- Y3ZrO6 in R-3: BSE on r²SCAN linear dichroism of the O K edge 0.57 Mb, depth of the O K edge's first peak under the conduction band by the Bethe-Salpeter equation 0.5 eV
- YTa2Ga4 in No. 139: the Boltzmann equation for a metal (on r²SCAN's electron-phonon coupling, with PBEsol's spin-orbit correction) mean free path of electrons at 300 K in r2SCAN, with any correction for spin-orbit coupling 6.5 nm, phonon-limited resistivity at 300 K 35.39 μΩ cm, resistivity at 300 K of a square wire 8 nm wide in r2SCAN, with any correction for spin-orbit coupling 41.0 μΩ cm, Drude lifetime of the electrons at 300 K in r2SCAN, with any correction for spin-orbit coupling 11.4 fs, ratio of the highest to the lowest resistivity by direction in r2SCAN, with any correction for spin-orbit coupling 1.50, phonon-limited resistivity at 300 K along the best direction in r2SCAN, with any correction for spin-orbit coupling 27.55 μΩ cm